## N in-diffusion saddle point for the mixed Si–Ti termination of TiSi(210), axes b < c < a, the most weakly bound atom of an adsorbed layer of 5.1 N atoms/nm² (5 per cell), with the others left on the surface, between its most stable site up to 2.15 Å deep and that 2.15 to 4.3 Å deep
rev-vdW-DF2 results
largest displacement of a host atom (in the cell, from all its N atoms together): 0.41 Å
strain energy of the host lattice (in the cell, from all its N atoms together): 2.26 eV

## the transition state for diffusion of F into the Si-terminated Mo3Si(110) surface, the most weakly bound atom of an adsorbed layer of 10.3 F atoms/nm² (7 per cell), with the others left on the surface, between its most stable site up to 2.15 Å deep and that 2.15 to 4.3 Å deep
rev-vdW-DF2 results
largest displacement of a host atom (in the cell, from all its F atoms together): 0.60 Å
strain energy of the host lattice (in the cell, from all its F atoms together): 3.95 eV